- CaIr (space group P63/mmc): r²SCAN DOS at EF 0.26 per eV per atom
- Sc-Au-Ga compound ScAuGa2 (space group P4/mmm): r²SCAN DOS at EF 0.37 per eV per atom
- Ag-Al compound Ag5Al3 (space group P-1): r²SCAN DOS at EF 0.25 per eV per atom
- lanthanum palladium silicide (La3PdSi3) (space group Imm2): r²SCAN DOS at EF 0.52 per eV per atom